First-principles data

orthorhombic Y6Ir3CoNi2Zn3 in No. 44 | DFT (r2SCAN) | density 8.561 g cm⁻³ | mean nearest-neighbour (NN) spacing 2.638 angstrom | cell length a 8.259 angstrom | b lattice parameter 12.47 angstrom | c 5.586 angstrom | Co–neighbour distance averaged over the 10 closest atoms 2.819 angstrom
monoclinic Co4Pt4Ni5Rh in No. 6 | DFT (PBEsol) | density 13.65 g cm⁻³ | mean nearest-neighbour (NN) spacing 2.519 angstrom | cell length a 4.526 angstrom | b lattice parameter 2.612 angstrom | c 14.61 angstrom | interaxial angle β in the conventional cell 95.97 degrees